Simulation summary

Task: estimate the AM05 result for HfGeO<sub>4</sub> (hafnium germanate) (P2<sub>1</sub>2<sub>1</sub>2).
Answer: directionally averaged hole effective mass (harmonic mean) 1.558 m0

Q: What does PBEsol give for calcium zinc gallium oxide (CaZnGa<sub>4</sub>O<sub>8</sub>) (F-43m)?
A: The mean high-frequency relative permittivity is 4.138, the lattice thermal conductivity (κ<sub>xx</sub> + κ<sub>yy</sub> + κ<sub>zz</sub>)/3 at 300 K is 7.277 W/(m·K), the average κ<sub>L</sub> at 300 K (isotopically pure) is 7.314 W/(m·K), the long-wavelength refractive index n<sub>∞</sub> averaged over polarisation directions is 2.034 and the refractive index difference n<sub>e</sub> − n<sub>o</sub> is 0.000.